V10Mo in C2/m, (001) surface, 11.2 Å film
functional: r2SCAN+SOC
N(E) within ~0.2 eV of EF: 1.430 states/eV per atom

SrAu2Cu intermetallic in R-3m, No. 166, (10-10) surface plane, 7.7 Å thick film
functional: r2SCAN+SOC
remark: doubtful: it includes the strain energy of another functional's geometry
γ_surf: 1.00 J/m²

CaMgYZn, (110) film, about 10 Å thick, with Li for the outermost Ca
functional: PBEsol
WF: 3.34 eV

WGe2 in I4/mmm, Sb substituting for W, 1 in 9
functional: r²SCAN
substitution energy E_sub: 4.23 eV

ordered Cd0.2Hg0.2Mg0.5Zn0.1Se in Pm, No. 6
functional: PBEsol
mean atomic volume: 26.7 Å^3/atom

W2S3Te in C2/m, sheet, 3 layers
functional: r2SCAN+D3(BJ)
cleavage energy Ecl: 0.49 J/m²

Y3Sc7 intermetallic in C2/m, No. 12, (1 0 0) surface plane, 8.3 Å thick film
functional: LDA
remark: doubtful: it includes the strain energy of another functional's geometry
γ_surf: 1.34 J/m²

Hf4Ir3Cu intermetallic in Pmm2, No. 25, neutral Ir vacancy defect (site 1 of 3), calculated in a cell of 32 atoms
functional: r²SCAN
N(E) within ~0.4 eV of EF: 0.602 states/eV per atom

MnI4 (manganese iodide) in P-1, No. 2
functional: r2SCAN+rVV10
remark: doubtful: the moment doesn't fit the electron count, so bands are partly filled on this k-mesh
max. atomic spin moment ms: 3.775 Bohr magnetons

Mg8ScPt6 intermetallic in R-3, No. 148, neutral Pt vacancy defect, 30 atoms per supercell, pure elements as reference
functional: HSE06
remark: doubtful: it includes the strain energy of another functional's geometry
ΔEf: 2.07 eV

TaSn2 intermetallic in P6422, No. 181, (0001) surface plane, 9.8 Å thick film
functional: HSE06
calculated band-gap energy: 0.00 eV

Sr3Sc4O9 (strontium scandium oxide) in R3, No. 146, La on the Sc site (site 2 of 4), 1 out of 8
functional: PBEsol
calculated widest band gap in the vicinity of the Fermi level: 3.509 eV
calculated energy gap between occupied and unoccupied states: 3.509 eV

La6AuAg intermetallic in C2/m, No. 12, Cu on the Ag site, 1 out of 4
functional: r²SCAN
substitution energy E_sub: 0.13 eV

Nb2FePtSn2 intermetallic in I-42d, No. 122
functional: HSE06
calculated band-gap energy: 1.09 eV

Sc4Zn6SiGe in Fmm2
functional: r²SCAN
mean atomic volume: 16.9 Å^3/atom

RbAu3Si (rubidium gold silicide) in R3m, No. 160, (11-20) surface plane, 6.8 Å thick film
functional: HSE06
ionization potential: 3.67 eV